Au4Ag5Sn3 (space group P3m1) by r2SCAN → calculated band gap 0.00 eV
Sr4GeSeTe4 (space group No. 160) by rSCAN → calculated band gap 1.31 eV
AsSbSe2Te (space group No. 160) by GW (G₀W₀@PBEsol) (remark: doubtful: the k-points may have missed a band edge, or a crossing of bands) → calculated band gap 0.44 eV
PbRhPAs (space group No. 156) by WC → calculated band gap 0.00 eV